Tm2Te5 [Cmcm] by r2SCAN+D4 => incompressibility 49 GPa
CoScTe [F-43m] by hybrid DFT (HSE06) => theoretical minimum vertical gap between the valence and conduction bands 1.74 eV, bandgap calculated with spin–orbit coupling (SOC) 1.26 eV
Ta2SiC (10-10) [P6_3/mmc] by DFT (r2SCAN) => E_surf 2.06 J/m²
SrGaGe2 [P-3m1], neutral Ga vacancy by r2SCAN+rVV10 => M_tot(with vacancy) − M_tot(pristine) 0.00 μB